First-principles data

crystal & symmetry & system & functional & remark & defect formation energy [eV] \\
\hline
In4Ga3AlAs8 & Pm & neutral In-on-Ga antisite (site 1 of 3), 32-atom cell, from the pure elements & DFT-PBEsol & - & 0.28 \\
Mo1 N6 Ta2 W3 & Cm & neutral oxygen interstitial (O_i), relative to the pure elements, supercell of 36 atoms & DFT-HSE06 & doubtful: it includes the strain energy of another functional's geometry & 3.44 \\
B2 Cu1 Rh5 Sc2 & P4/mbm & neutral scandium-on-rhodium antisite (Sc_Rh) (4-fold site), relative to the pure elements, supercell of 40 atoms & SCAN+rVV10 & doubtful: it includes the strain energy of another functional's geometry & 1.75 \\
MgLa3O & Pm-3m & neutral Mg-on-La antisite, 40-atom cell, from the pure elements & DFT-r2SCAN & doubtful & 0.96 \\
Mo1 Ta2 & P-3m1 & neutral tantalum-on-molybdenum antisite (Ta_Mo), Ta-rich environment, 36 atoms per supercell & DFT-HSE06 & doubtful: it includes the strain energy of another functional's geometry & -0.14 \\
ordered ScTe0.25Se0.75 & Pmmm & neutral oxygen interstitial (O_i), relative to the pure elements, supercell of 32 atoms & DFT-PBEsol & - & -3.99 \\
PbHfO3 & R3m & neutral O vacancy, 35-atom cell, from the pure elements & MACE-MPA-0+D3(BJ) (machine-learned potential) & - & 5.29 \\
Al2 B4 N3 P3 & C222 & neutral phosphorus vacancy (V_P) (next to 4 B), relative to the pure elements, supercell of 48 atoms & DFT (LDA) & doubtful: it includes the strain energy of another functional's geometry & 2.64 \\
Al4 In1 La2 Zn3 & P-4m2 & neutral indium-on-zinc antisite (In_Zn) (4-fold site), relative to the pure elements, supercell of 30 atoms & PET-MAD-S 1.6 (machine-learned potential) & - & 0.02 \\
W2RuCuAl4 & Pmm2 & neutral Al vacancy (next to 6 Al, 2 Ru and 4 W), 32-atom cell, from the pure elements & MS-PBEl & doubtful: it includes the strain energy of another functional's geometry & 2.57 \\
HfTiV8Si6 & C2 & neutral V vacancy, 32-atom cell, from the pure elements & PET-MAD-S 1.6 (machine-learned potential) & - & 2.86 \\
Co2 P2 Y1 & P-3m1 & neutral phosphorus vacancy (V_P), relative to the pure elements, supercell of 30 atoms & DFT-HSE06 & doubtful: it includes the strain energy of another functional's geometry & 4.31 \\